Computed values

AlGaCO in R3m, No. 160; DFT-PBEsol (remark: without LO-TO splitting); highest optical phonon frequency at Γ: 696 cm⁻¹
B2 AuMg in Pm3̄m, No. 221, +1.2% uniaxial strain along [001]; EAM (force field) (remark: without LO-TO splitting); highest optical phonon frequency at Γ: 260 cm⁻¹